HSE06 run on Ba4Cu3ZrO9 [Pm-3n] finished: calculated band gap = 3.00 eV
r2SCAN linear response, Monte Carlo run on LiFe4Al8 [I4/mmm], transition: Curie finished: Curie temperature by linear response = 461 K
PBE run on GdTh2As2Te [P6_3/mmc] finished: calculated band gap = 0.00 eV
r2SCAN run on ScMnCo2 [P3m1] finished: density = 6.48 g/cm³, cohesive energy = 4.40 eV/atom, states at Fermi level = 0.55 per eV per atom
r2SCAN+U run on BaAl2TiO6 [P1] finished: density = 3.92 g/cm³, energy above competing phases = 139 meV/atom
r2SCAN run on Fe2SeS3 [Pc] finished: volume = 13.9 Å³ per atom
r2SCAN run on CaCo2NiB2 [Cmmm] finished: energy of formation = -0.27 eV per atom
r2SCAN with spin-orbit coupling run on KAu3Po2 [P-3m1] finished: spin splitting at the valence edge in r2SCAN = 0.000 meV, Rashba coefficient of the valence edge in r2SCAN = 0.00 eV Å, spin splitting at the conduction edge in r2SCAN = 0.000 meV, Rashba coefficient of the conduction edge in r2SCAN = 0.00 eV Å, valley splitting of the valence edge in r2SCAN = 0.000 meV
r2SCANh run on LuHfSbO6 [P2] finished: energy of formation = -2.98 eV per atom
r2SCAN run on TlMoO3 [P4mm] finished: density = 7.00 g/cm³, cohesive energy = 4.90 eV/atom
HSEsol run on KInTe2 [I4/mcm] finished: calculated least direct gap = 2.02 eV, calculated band gap with spin-orbit coupling = 1.58 eV, density = 5.07 g/cm³, energy above competing phases = -82 meV/atom
r2SCAN run on YB3C [Cmmm] finished: shear modulus = 115 GPa, Young's modulus = 278 GPa
r2SCAN run on AcTcGe [P4/nmm] finished: energy of formation = -0.45 eV per atom
r2SCAN run on NaAgPb2 [Cmcm] finished: density = 8.33 g/cm³, cohesive energy = 2.42 eV/atom, states at Fermi level = 0.39 per eV per atom
r2SCAN+rVV10 run on CsRhTiO4 [Pmmn] finished: density = 5.37 g/cm³, energy above competing phases = 14 meV/atom, cohesive energy = 5.50 eV/atom
r2SCAN+U run on Mg2CrRuO6 [R3] finished: energy of formation = -2.23 eV per atom
r2SCAN run on Y2Pt3Cu14 [R-3m] finished: volume = 14.3 Å³ per atom
PBE run on BaSr2Hf2O7 [I4/mmm] finished: energy of formation = -3.21 eV per atom
r2SCANh run on AsO2 [Pnma] finished: net moment = 0.00 μB per atom
r2SCAN run on K3SbS3 [R3m] finished: energy of formation = -1.11 eV per atom
PBE run on La2Au2In [P4/mbm] finished: net moment = 0.00 μB per atom
r2SCAN+rVV10 run on GdPtCuZn3 [R3m] finished: calculated least direct gap = 0.65 eV
r2SCAN run on ThNi8BeSi4 [I4/mcm] finished: net moment = 0.00 μB per atom
r2SCAN run on CsCr5Se8 [C2/m] finished: volume = 22.7 Å³ per atom